Calculated properties

With HSE06 ΔSCF on r2SCAN+rVV10 geometries, we obtain for an N atom (in C9H17HfN2; bonded to 2 C and Hf; one of 2 alike) of the adsorbed product of the step Si-H* + HfCp(NMe2)3 → Si-Hf(C5H5)(NMe2)2* + HNMe2 on silicon (100) surface in the 2×1 reconstruction with one hydrogen atom bonded to each dimer atom (surface coverage 0.85 nm⁻²) (remark: its lab check passed, but had no case like this; the product may have lower forms) a N 1s BE (vs. E_vac of the adsorbate-free surface, one-point calibration to experiment) of 402.77 eV.

With HSE06 on r2SCAN+rVV10 geometries, we obtain for polar o-ZrO2 with 6.25% of the cations replaced by Ti (ε = -3% (biaxial), (001) film, Zr30Ti2O64 SQS supercell, uniform P reversal along the tetragonal-mediated path) (remark: not checked against measurements) a polarization switching barrier of 49.2 meV per formula unit.

With r2SCAN ΔSCF, we obtain for N on C's site next to a vacancy of C in C in Fd-3m (charge +1, atom: C with 1 N at 1.48 Å and 3 C at 1.53 to 1.55 Å, 1.5 Å from the defect) (remark: such values missed their lab check) a C 1s XPS chemical shift relative to the defect-free host of 1.30 eV, an initial-state contribution to the C 1s core-level shift relative to the perfect crystal of 1.28 eV and a final-state contribution to the C 1s core-level shift relative to the perfect crystal of 0.02 eV.

Calculations on the N–Al complex (NO–AlSi) in α-quartz SiO2 in P3_221 (charge +1, spin 1/2, about C1 symmetry, nucleus: Si with 4 O at 1.59 to 1.65 Å, 4.19 Å from the atom with the most spin) with DFT-HSE06 (remark: the isotropic part lacks core polarization) yield a weakest principal silicon-29 hyperfine coupling of -4.04 MHz, a median-magnitude eigenvalue of A(²⁹Si) of -4.06 MHz and a largest-magnitude principal value of the ²⁹Si hyperfine tensor of -5.86 MHz.